Calculated properties

DFT (LDA) run on AgAuCuIn [No. 25], SL with (m, n) = (2, 2) finished: density of states within about 0.4 eV of the Fermi energy = 0.287 states/eV per atom
DFT (LDA) run on Sb₂SeTe₂, atomically thin sheet (remark: doubtful) finished: E_vac − E_VBM = 5.17 eV
SevenNet-l3i5 (machine-learned potential) run on CoCuGaAs [Pmn21] (remark: doubtful: it relaxed to a cell whose proportions differ from the given one's by over 8%) finished: average volume per atom = 14.1 Å^3/atom
DFT-PBEsol run on Eu4SeSTe2 [P4/mmm], 1 + 1 superlattice finished: density of states within about 0.4 eV of the Fermi energy = 0.937 states/eV per atom, electron spin polarization in an energy window around EF = 81.02 %, maximum atom-resolved spin moment = 6.598 μB
r2SCANh run on Ag₄TiS₄ [No. 121] finished: calculated electronic band gap = 2.17 eV
optB88-vdW run on HfSn₃Se₈ [No. 8] finished: average volume per atom = 27.3 Å^3/atom
HSE06@PBE run on PbSiC₂ [No. 186] finished: calculated electronic band gap = 1.07 eV
DFT-PBE run on Au₂AlPbO₄ [No. 164], SL with (m, n) = (1, 1) finished: density ρ = 10.18 g/cm³, mean nearest-neighbour (NN) spacing = 2.072 Å, cell parameter a = 3.172 Å, lattice constant c = 12.96 Å, mean Pb–neighbor distance (6 nearest neighbors) = 2.339 Å, mean Al–neighbor distance (6 nearest neighbors) = 2.034 Å
SevenNet-l3i5 (machine-learned potential) run on HgZnSSe [No. 160] finished: average volume per atom = 25.3 Å^3/atom
PET-MAD-S 1.6+D3(BJ) (machine-learned potential) run on ZrS₂, atomically thin sheet, parallel bilayer, S-on-Zr stacking finished: interlayer binding energy Eb of the two sheets = 0.315 J/m²
Tersoff (force field) run on SiGe [I-4m2], 3 + 3 superlattice finished: Hill-averaged shear modulus GH = 55.49 GPa, Young's modulus (Voigt–Reuss–Hill average) = 137.1 GPa
SevenNet-l3i5 (machine-learned potential) run on CrFeTe₂ [No. 51], SL with (m, n) = (1, 1) (remark: not the ground state) finished: bulk modulus K = 50 GPa